Computed values

At the ωB97M-V//ωB97X-D3(BJ) level, gaseous V(SiH3)Cl3 (name: trichloro(silyl)vanadium) shows a change in the cation's energy on relaxing from the neutral's geometry (the cation is rearranged) of -1.55 eV and a change in the anion's energy on relaxing from the neutral's geometry of -0.63 eV.

According to ωB97M-V//ωB97X-D3(BJ), gaseous ReS2 (name: rhenium disulfide) (remark: a ground state's spin is unsure) has a change in the cation's energy on relaxing from the neutral's geometry of -0.37 eV.

According to ωB97M-V//ωB97X-D3(BJ), gaseous AuCl(CNMe) (name: chloro(methyl isocyanide)gold) has a change in the cation's energy on relaxing from the neutral's geometry of -0.04 eV.

According to ωB97M-V//ωB97X-D3(BJ), gaseous TeOBr2 (name: dibromooxotellurium) has a change in the cation's energy on relaxing from the neutral's geometry of -0.29 eV and a change in the anion's energy on relaxing from the neutral's geometry of -1.72 eV.

At the ωB97M-V//ωB97X-D3(BJ) level, gaseous GaMe2(NEt2) (name: (diethylamido)dimethylgallium) shows a change in the cation's energy on relaxing from the neutral's geometry of -0.42 eV.

According to ωB97M-V//ωB97X-D3(BJ), gaseous CHCl2Br (name: bromodichloromethane) has a change in the cation's energy on relaxing from the neutral's geometry of -0.32 eV.

According to ωB97M-V//ωB97X-D3(BJ), gaseous Co(C2Me2)(CO)(NO) (name: (2-butyne)(carbonyl)(nitrosyl)cobalt) (remark: spin-contaminated) has a change in the cation's energy on relaxing from the neutral's geometry of -0.38 eV and a change in the anion's energy on relaxing from the neutral's geometry of -0.21 eV.

At the ωB97M-V//ωB97X-D3(BJ) level, gaseous GaMe2(OCH2CF3) (name: dimethyl(2,2,2-trifluoroethoxo)gallium) shows a change in the cation's energy on relaxing from the neutral's geometry of -0.98 eV.

At the ωB97M-V//ωB97X-D3(BJ) level, gaseous NH2F (name: fluoroamine) shows a change in the cation's energy on relaxing from the neutral's geometry of -1.11 eV.

At the ωB97M-V//ωB97X-D3(BJ) level, gaseous SiF4(NHMe2) (name: (dimethylamine)tetrafluorosilicon) shows a change in the cation's energy on relaxing from the neutral's geometry (the cation is in loosely held pieces) of -2.99 eV.

At the ωB97M-V//ωB97X-D3(BJ) level, gaseous AlHCl2 (name: dichlorohydridoaluminium) shows a change in the cation's energy on relaxing from the neutral's geometry of -0.62 eV.

According to ωB97M-V//ωB97X-D3(BJ), gaseous AlMe(nPr) (name: methyl(propyl)aluminium) has a change in the cation's energy on relaxing from the neutral's geometry of -0.96 eV and a change in the anion's energy on relaxing from the neutral's geometry of -0.35 eV.

At the ωB97M-V//ωB97X-D3(BJ) level, gaseous Ir(EtCp)(C2H4)2 (name: (ethylcyclopentadienyl)bis(ethylene)iridium) shows a change in the cation's energy on relaxing from the neutral's geometry of -0.61 eV.

At the ωB97M-V//ωB97X-D3(BJ) level, gaseous Y(EtCp) (name: (ethylcyclopentadienyl)yttrium) (remark: a ground state's spin is unsure) shows a change in the cation's energy on relaxing from the neutral's geometry (the cation is rearranged) of -0.22 eV and a change in the anion's energy on relaxing from the neutral's geometry of -0.02 eV.

At the ωB97M-V//ωB97X-D3(BJ) level, gaseous Ti(SH)3 (name: tris(sulfanyl)titanium) shows a change in the cation's energy on relaxing from the neutral's geometry of -0.40 eV and a change in the anion's energy on relaxing from the neutral's geometry of -0.47 eV.

According to ωB97M-V//ωB97X-D3(BJ), gaseous ZnMe2(NH3) (name: amminedimethylzinc) has a change in the cation's energy on relaxing from the neutral's geometry of -0.93 eV.